DFT results

Within r²SCAN, neutral Cu_{i} in RbCu2Br3 (space group Cmcm) (24-atom supercell) is found to have a net spin moment of the cell of 0.994 μB and a largest spin moment on one atom of 0.194 μB.
W substituting for Pt (site 3 of 3) in PtS (space group P42/m) (1 in 16) was studied in r²SCAN, where its net spin moment of the cell equals 3.926 μB and its largest spin moment on one atom equals 2.083 μB.
Rh substituting for Zn in spinel ZnGa2O4 (space group Fd-3m) (1 in 4) was studied in PBEsol+SOC, where its net spin moment of the cell equals 2.984 μB, its largest spin moment on one atom equals 2.096 μB and its largest orbital moment on one atom, in size equals 0.297 μB.
Within PBEsol+SOC, Ir_{Ru} in RuTlF6 (space group R-3) (on 1 of 4 sublattice sites) (remark: doubtful: the moment doesn't fit the electron count, so bands are partly filled on this k-mesh) is found to have a net spin moment of the cell of 10.04 μB, a largest spin moment on one atom of 2.035 μB and a largest orbital moment on one atom, in size of 0.261 μB.
Bi_{S} in SnS2 (space group C2/m) (on 1 of 24 sublattice sites) was studied in LDA, where its net spin moment of the cell equals 1 μB and its largest spin moment on one atom equals 0.808 μB.
Neutral Se_{Ag} in CaLaAgSe3 (space group Cmcm) (36-atom supercell) was studied in HSE06, where its net spin moment of the cell equals 1 μB and its largest spin moment on one atom equals 0.242 μB.
Within MGGAC, Cr_{V} in palmierite-type Ba3V2O8 (on 1 of 4 sublattice sites) is found to have a net spin moment of the cell of 1 μB and a largest spin moment on one atom of 0.995 μB.
Within r²SCAN, a neutral O vacancy (site 1 of 7) in LiCrP2O7 (space group P21) (44-atom cell) is found to have a net spin moment of the cell of 12 μB and a largest spin moment on one atom of 2.620 μB.
In substituting for V in MoVTe4 (space group P-3m1) (1 in 6) was studied in rVV10 (remark: doubtful: the moment doesn't fit the electron count, so bands are partly filled on this k-mesh), where its net spin moment of the cell equals 5.572 μB and its largest spin moment on one atom equals 1.189 μB.
Within AM05, Hf_{La} in LaAl3O6 (space group C2/c) (on 1 of 4 sublattice sites) (remark: doubtful: the moment doesn't fit the electron count, so bands are partly filled on this k-mesh) is found to have a net spin moment of the cell of 0.887 μB and a largest spin moment on one atom of 0.520 μB.
Within LAK, In substituting for Si in CdSnSiO5 (space group C2/c) (1 in 4) is found to have a net spin moment of the cell of 1 μB and a largest spin moment on one atom of 0.246 μB.
Within PBEsol, neutral V_{Si} (4-fold site) in Si6C5Ge (space group C222) (48-atom supercell) (remark: doubtful: the cell isn't fully relaxed) is found to have a net spin moment of the cell of 0.433 μB and a largest spin moment on one atom of 0.177 μB.